Computed values

When Fe substituting for In (site 1 of 2) in bixbyite In2O3 [Ia-3] (1 in 16) is calculated with DFT-r2SCAN, the a-axis lattice constant is 10.11 Å, the average distance from the dopant site to its 6 nearest neighbors is 2.067 Å and the relative variation of the volume per atom is -1.300 %.

We ran DFT-HSE06 on Mg2Zn5CdSe8 [I-4m2] (far pair) and found that its a-axis lattice constant is 8.217 Å, its c-axis length is 23.34 Å and its d_min(Cd–Cd) is 7.137 Å.

When a bismuth-on-lead substitution (next to 6 S) in MgPb3S2Se2 [R3m] (1 out of 12) is calculated with DFT-r2SCAN, the a-axis lattice constant is 4.136 Å, the c-axis length is 41.76 Å, the average distance from the dopant site to its 6 nearest neighbors is 2.894 Å and the relative variation of the volume per atom is 0.037 %.

We ran DFT-PBEsol on CeY3S6 [P2_1/m] and found that its a-axis lattice constant is 10.92 Å, its length of lattice vector b is 3.921 Å, its c-axis length is 11.21 Å, its calculated density is 4.376 g/cm3, its mean distance to the closest neighbouring atom is 2.709 Å and its β angle of the conventional unit cell is 108.6 °.

We ran DFT-r2SCAN on a tantalum-on-niobium substitution (6-fold site) in Dion–Jacobson layered perovskite CsSr2Nb3O10 (1 out of 6) and found that its a-axis lattice constant is 3.942 Å, its c-axis length is 15.43 Å, its average distance from the dopant site to its 6 nearest neighbors is 1.964 Å and its relative variation of the volume per atom is 0.041 %.

We ran DFT-HSE06 on a mercury-on-cadmium substitution (site 4 of 4) in MgCd4S3Se2 [Cm] (1 out of 16) and found that its a-axis lattice constant is 21.84 Å, its length of lattice vector b is 4.210 Å, its c-axis length is 5.943 Å, its average distance from the dopant site to its 4 nearest neighbors is 2.595 Å and its relative variation of the volume per atom is 0.088 %.

When Ba2AuSn3 [Fmmm] is calculated with DFT-r2SCAN, the a-axis lattice constant is 9.618 Å, the length of lattice vector b is 10.17 Å and the c-axis length is 16.61 Å.

We ran DFT-r2SCAN on a zinc-on-copper substitution in ScCuSnS3 [P2_1/m] (1 out of 6) and found that its a-axis lattice constant is 3.844 Å, its length of lattice vector b is 9.809 Å, its c-axis length is 6.718 Å, its average distance from the dopant site to its 4 nearest neighbors is 2.318 Å and its relative variation of the volume per atom is 1.333 %.

When a vanadium-on-tellurium substitution in smirnite (Bi2TeO5) (1 out of 4) is calculated with r2SCAN+D3(BJ), the a-axis lattice constant is 11.17 Å, the length of lattice vector b is 16.65 Å, the c-axis length is 5.474 Å, the average distance from the dopant site to its 3 nearest neighbors is 1.752 Å and the relative variation of the volume per atom is -2.907 %.

When Au substituting for Pt in Hf6PtSn [Pm-3] (1 in 4) is calculated with DFT-r2SCAN, the a-axis lattice constant is 5.479 Å, the average distance from the dopant site to its 12 nearest neighbors is 3.083 Å and the relative variation of the volume per atom is 0.439 %.

When an iridium-on-cobalt substitution in VCo3 [Pm-3m] (1 out of 24) is calculated with DFT-r2SCAN, the a-axis lattice constant is 3.494 Å, the average distance from the dopant site to its 12 nearest neighbors is 2.515 Å and the relative variation of the volume per atom is 1.551 %.

We ran DFT-r2SCAN on a strontium-on-molybdenum substitution in A15 Mo3Ge (1 out of 24) and found that its a-axis lattice constant is 4.974 Å, its average distance from the dopant site to its 14 nearest neighbors is 2.957 Å and its relative variation of the volume per atom is 2.400 %.

We ran DFT-r2SCAN on InGa3P2As2 [P3m1] and found that its a-axis lattice constant is 3.997 Å and its c-axis length is 13.21 Å.

We ran DFT-r2SCAN on Si4C [Imm2] and found that its a-axis lattice constant is 3.501 Å, its length of lattice vector b is 17.64 Å and its c-axis length is 5.045 Å.

When a substitutional selenium atom (site 3 of 4) in iodine (I) [C2] (1 out of 24) is calculated with rVV10, the a-axis lattice constant is 7.679 Å, the length of lattice vector b is 4.476 Å, the c-axis length is 14.73 Å, the average distance from the dopant site to its 2 nearest neighbors is 2.759 Å and the relative variation of the volume per atom is -1.089 %.

When Ta2Pt9Ni [P4/mmm] is calculated with DFT-r2SCAN, the a-axis lattice constant is 3.952 Å and the c-axis length is 11.71 Å.